{"formula": "AuLiSe", "sg": "Cmme, no. 67", "case": "spin polarisation off", "xc": "r2SCAN+rVV10", "formation energy [eV per atom]": -0.68}
{"formula": "ClFLi2", "sg": "P4/mmm, no. 123", "xc": "r²SCAN", "formation energy [eV per atom]": -2.43}
{"formula": "F6FeKPd", "sg": "P312, no. 149", "xc": "r2SCAN+U", "formation energy [eV per atom]": -2.33}
{"formula": "B6CLi", "sg": "C2/m, no. 12", "xc": "r²SCAN", "formation energy [eV per atom]": -0.14}
{"formula": "Hf2CS2", "sg": "P-3m1", "xc": "r2SCAN+rVV10", "formation energy [eV per atom]": -1.43}
{"formula": "AgAsCs2Se4", "sg": "Fddd, no. 70", "xc": "r2SCAN+rVV10", "formation energy [eV per atom]": -0.72}
{"formula": "BeO3Si", "sg": "C2221, no. 20", "xc": "r²SCAN", "formation energy [eV per atom]": -2.87}
{"formula": "AuIn2", "sg": "P21/c, no. 14", "xc": "GGA-PBE", "formation energy [eV per atom]": -0.16, "measured": "AuIn2 (Fm-3m): formation enthalpy -18 kcal/mol (298.15 K)"}
{"formula": "Ca3CrS4", "sg": "Cmce", "xc": "r2SCAN+rVV10", "formation energy [eV per atom]": -2.04}
{"formula": "Ni17Y2", "sg": "C2/m, no. 12", "xc": "GGA-PBE", "formation energy [eV per atom]": -0.17}
{"formula": "ZrTiO4", "sg": "Pnnm", "xc": "r2SCAN+rVV10", "formation energy [eV per atom]": -3.53, "measured": "ZrTiO4 (Pbcn): formation enthalpy -2024.1 kJ/mol (298 K)"}
{"formula": "CrSb3O6", "sg": "R3c", "xc": "r2SCAN+U", "formation energy [eV per atom]": -1.54}
{"formula": "Sr3PbNiO6", "sg": "R-3c", "xc": "r²SCAN", "formation energy [eV per atom]": -2.21}
{"formula": "CsCu3Se2", "sg": "P-3m1, no. 164", "xc": "r²SCAN", "formation energy [eV per atom]": -0.52}
{"formula": "As2CrO6V", "sg": "P-31c, no. 163", "xc": "r2SCAN+rVV10", "formation energy [eV per atom]": -1.96}
{"formula": "Bi2O5V", "sg": "I4mm, no. 107", "xc": "r2SCAN+rVV10", "formation energy [eV per atom]": -1.83}